At the r2SCAN level, ScZrCoSi2 [C2/m] (remark: the magnetic order is undecided) shows a highest magnetic moment on any atom of 0.63 Bohr magnetons, a saturation magnetic polarisation Js of 0.07 T, an absolute DOS spin polarization at EF of 26 % and an energy by which FM order is favored over the best competing order of 0.3 meV per magnetic atom.

At the PBE level, CuMnB2O8 [C2] shows a heat of formation of -1.44 eV/atom.